Simulation summary

1. Na₂SrMnP₂O₈ [P-3m1]: SevenNet-l3i5 (machine-learned potential) (remark: without LO-TO splitting) highest Γ-point phonon frequency 1080 cm^-1
2. GeSiC [Ima2]: HSE06 hybrid DFT atomic volume 13 Å³/atom
3. Ti4Ni2Si3Ge [Amm2]: N12 formation enthalpy -0.9 eV/atom
4. sodium hexafluoroiridate(IV) [P-31m], at p = 15 GPa: PBEsol+SOC maximum spin magnetic moment on a single atom 0.226 Bohr magnetons, maximum absolute local orbital moment 0.316 Bohr magnetons